Simulation summary

With r²SCAN, we obtain for tetragonal BaMn2Bi2 (I4/mmm, tetragonal) (remark: not the ground state) a magnetization M of 1.7 Bohr magnetons per atom.